compound; space group; system; functional; remark; enthalpy of formation [eV/atom]
MgSc5Ni6; Immm; -; PBEsol; -; -0.4
Ti2Ru4Ni2AlSi3; I4mm; -; LDA; doubtful: it includes the strain energy of another functional's geometry; -0.7
V12Cr2FeRu; I4/mmm; -; WC; -; -0.1
CdSnSeTe; R3m; -; r2SCAN+D3(BJ); -; -0.3
Sc8Ag3AuHg2Al2; Cm; -; HSE06; -; -0.5
RbInBr2; C2/c; -; r2SCAN; -; -1.5
Ti5WGe2Si2; Cmmm; -; r2SCAN+SOC; -; -0.4
NbPd3; P63/mmc; -; LAK; -; -0.3
Ca2Au2Cu; Immm; -; r2SCAN; -; -0.6
Sr4Ca6Pd3Ir; P1; -; SOGGA11; doubtful: it includes the strain energy of another functional's geometry; -0.3
TiMo2Al2; P4/mbm; -; PBEsol; -; -0.2
B4CO4; I-4; -; r2SCAN+D4; -; -1.9
Sc4IrCu2Al; R-3m; -; LDA; doubtful: it includes the strain energy of another functional's geometry; -0.5
NbMoS3Se; Cm; 2D form, layer count 1; SevenNet-l3i5 (machine-learned potential); doubtful: it includes the strain energy of another functional's geometry; -0.9
Sc2Co3Pt; R-3m; -; r2SCAN; doubtful: it includes the strain energy of another functional's geometry; -0.6
SnZnSSe; R3m; -; rSCAN; doubtful: it includes the strain energy of another functional's geometry; -0.6
HfOsAs; P-62m; -; r2SCAN; -; -0.6
Cs8Ag3AuBi4; C2/m; -; r2SCAN; -; -0.5
MoW3Sb6; Cm; -; PBEsol; -; 0.2
Ni2AuAgSn4; C2/m; -; HSE06; doubtful: it includes the strain energy of another functional's geometry; -0.2
KBaSb; P63/mmc; -; r2SCAN; -; -1.0
Ca3Mn2CoRu3P6; F222; -; PBEsol; -; -0.9
LaBiTe; Pnma; -; PBEsol; -; -1.2
Ba6Mg2In; Fmmm; -; vdW-DF3-opt1; doubtful: it includes the strain energy of another functional's geometry; -0.1